## Ti3NiAgAl [I4/mmm]
r²SCAN results
remark: doubtful: the cells may be in different spin or electronic states, so their differences needn't come from the stated change
alloy formation enthalpy from the P4/mmm parent compounds Ti3Ni2Al and Ti3Ag2Al: 74.59 meV/atom